crystal & space group & case & functional & remark & result \\
\hline
rhombohedral Nb3ZrC4(11-20) surface & No. 166 & thickness t = 4.8 Å & PBEsol & - & surface energy γ 3.53 J/m^2 \\
rhombohedral InAl3Ga4O12 & No. 146 & - & PBE & - & cell volume per atom 9.9 Å3/atom \\
triclinic ordered In0.5Ga0.5Sb & No. 1 & mercury-for-indium substitution (Hg_In) (site 1 of 3), substitution level 1/6 & PET-OMAD-S (machine-learned potential) & - & ΔE_sub 0.60 eV \\
orthorhombic PbAuNa(1 1 0) surface & No. 69 & thickness t = 9.8 Å & PBEsol & - & mean nearest-neighbor separation 2.884 Å; distance between the top and bottom atomic planes of the slab 9.723 Å; separation of the closest pair of atoms 2.794 Å \\
cubic AlN & No. 216 & cadmium-for-aluminum substitution (Cd_Al), substitution level 1/27 & revPBE+D3 & - & net spin magnetic moment per cell 1 μB; maximum local spin moment 0.144 μB \\
rhombohedral RuSc & No. 166 & - & r²SCAN & - & computed band-gap energy 0.00 eV \\
lautite (CuAsS) & Pnma & (001) surface, 8.2 Å film & PBE & - & electronic density of states near the Fermi level (within about 0.2 eV) 0.541 states/eV per atom \\
LiSrSbS3 & P21/c & (010) surface, 12.4 Å film & HSE06@PBE & - & computed direct gap Eg,dir 2.027 eV \\
Mg2ZnO3 & P-3m1 & N substituting for O (next to 3 Mg and 3 Zn), under +3% of biaxial strain in the (0001) plane ({111} on the underlying cubic axes), 1 in 12 & PBE & - & net spin magnetic moment per cell 0.999 μB; maximum local spin moment 0.371 μB \\
CsI & Fm-3m & (110) surface, 10.8 Å film & PBEsol & - & mean nearest-neighbor separation 3.720 Å; distance between the top and bottom atomic planes of the slab 7.989 Å; separation of the closest pair of atoms 3.709 Å \\
Fe2MgO3 & - & slab cut parallel to the (001) plane, film thickness ~13 Å & PBEsol & - & net magnetic moment μ 1.32 Bohr magnetons per atom \\
rock-salt LaAs & No. 225 & - & revPBE & - & electronic density of states near the Fermi level (within about 0.4 eV) 0.163 states/eV per atom \\
orthorhombic Ni3Ta(1 0 0) surface & No. 59 & thickness t = 8.5 Å & PBE & - & mean nearest-neighbor separation 2.509 Å; distance between the top and bottom atomic planes of the slab 6.379 Å; separation of the closest pair of atoms 2.459 Å \\
tetragonal SnMg2SiN4 & No. 82 & gallium-for-silicon substitution (Ga_Si), doped at 1 in 4, biaxially strained by +3% in the (001) plane & PET-OMat-S (machine-learned potential) & - & ΔE_sub 3.43 eV \\
orthorhombic InSc2N3 & No. 71 & lead-for-scandium substitution (Pb_Sc), substitution level 1/10 & r²SCAN & doubtful: it includes the strain energy of another functional's geometry & ΔE_sub 7.49 eV \\
CuAu-ordered GaAs0.5P0.5 & - & - & PBE & - & bulk elastic modulus 68 GPa \\